At the HSE06 level, Mg3STe2 (space group P-3m1) (+2% biaxial strain in the (10-10) plane) shows a theoretical E_gap of 0.9 eV.

According to SOGGA, Rb4HClBr2 (space group P2/m) (-3% uniaxial strain along [001]) has a theoretical min. direct gap of 3.704 eV.

In the lab, SiO2 (hexagonal, P3121) at ambient pressure shows a band gap of 8.9 eV (direct). According to HSE06, orthorhombic tridymite (silica) (space group C2221) (at 4.5 GPa) has a theoretical E_gap of 7.8 eV.

According to LDA, ordered PbHgS1.5Se0.5 (space group R-3m) has an average volume per atom of 23 Å³/atom.

At the SOGGA11 level, TiTa2Si2 (space group P4/mbm) shows a near-Fermi-level density of states (DOS, window half-width ≈ 0.2 eV) of 0.295 states/eV per atom.

At the PBEsol level, TaNbMoAu (space group F-43m) shows a lowest q = 0 optical phonon frequency ν_opt (minus sign if imaginary) of 117.1 cm⁻¹.

At the r²SCAN level, SrTiO3 (STO) (space group P21/m) (+3% uniaxial strain along [001], other dimensions held) shows an avg. NN distance rNN of 1.966 angstrom, a smallest first-neighbour distance of titanium of 1.752 angstrom and a longest Ti bond length in the first coordination shell of 2.021 angstrom.

According to PBEsol, BaZrV2O8 (space group P-3m1) (remark: doubtful: two programs disagree under PBEsol) has a refractive index difference ne − no of -0.095.

At the optB86b-vdW level, Bi3ScSe3Te3 (space group R3m) (remark: doubtful: it includes the strain energy of another functional's geometry) shows a ΔHf of -0.5 eV per atom.

According to HSE06, TiTaMo2 (space group F-43m) has an average volume per atom of 16 Å³/atom.

According to rVV10, Zr3Se4Te2 (space group P-3m1) has a near-Fermi-level density of states (DOS, window half-width ≈ 0.2 eV) of 0.228 states/eV per atom.

According to LDA, AlBAs2 (space group P-4m2) (-0.8% uniaxial strain along [001]) has a strain energy of 0.585 meV per atom and a stress along the uniaxial loading direction (positive for tension) of -1.254 GPa.

At the LDA level, Sb2S2Se (space group R-3m) shows an average volume per atom of 24 Å³/atom.

At the LDA level, Sc3Cu2Zn3 (space group P-62m) shows a theoretical E_gap of 0.0 eV.

At the r²SCAN level, TiV2Sb (space group P42/mmc) shows an average volume per atom of 16 Å³/atom.

According to vdW-DF-cx, MnO (space group Cmc21) (-3% biaxial strain in the (001) plane) has a total magnetic moment per atom of 0.0 μB/atom.